DFT results

Within HISS, a N3≡Ga• dangling bond near the SiO2/GaN polar-face interfaces (0.7 Å into the GaN from interface 1, the Ga face, (0001), of GaN against SiO2, total charge 0, reaction: Ga-H + HF → Ga-F + H2) (remark: one path at one site in one model; the H2 is bound to the site; an end point may not be fully relaxed; not checked against measurements) is found to have an initial-state energy EIS referenced to the isolated neutral passivated dangling bond and HF(g) of -0.06 eV and a reaction energy referenced to isolated reactants, with the products fully separated of -0.50 eV.
Ge_2O≡Ge dangling bond near the Ge(001)/GeO2 interface (0.9 Å into the Ge from interface 1, total charge 0, reaction: Ge-H + HF → Ge-F + H2) was studied in RPBE (remark: one path at one site in one model; not checked against measurements), where its initial-state energy EIS referenced to the isolated neutral passivated dangling bond and HF(g) equals 0.43 eV, its TS energy vs. isolated neutral passivated site + HF(g) equals 1.78 eV, its ΔE of the final state (reference: passivated site alone at q = 0 and free HF) equals 0.35 eV and its reaction energy referenced to isolated reactants, with the products fully separated equals -0.12 eV.
A Si dangling bond (backed by three Si, a model of the Pb1 centre) near the interface of Si(001)/SiO2 interface (0.6 Å into the Si from interface 2, total charge 0, reaction: Si-H + HF → Si-F + H2) was studied in r2SCAN (remark: one path at one site in one model; not checked against measurements), where its initial-state energy EIS referenced to the isolated neutral passivated dangling bond and HF(g) equals -0.15 eV, its TS energy vs. isolated neutral passivated site + HF(g) equals 1.38 eV and its reaction energy referenced to isolated reactants, with the products fully separated equals -0.93 eV.
Within HISS, a N3≡Ga• dangling bond near the Si3N4/GaN polar-face interfaces (0.6 Å into the GaN from interface 1, the Ga face, (0001), of GaN against Si3N4, total charge 0, reaction: Ga-H + HF → Ga-F + H2) (remark: one path at one site in one model; the start is hardly a minimum; not checked against measurements) is found to have an initial-state energy EIS referenced to the isolated neutral passivated dangling bond and HF(g) of 1.79 eV.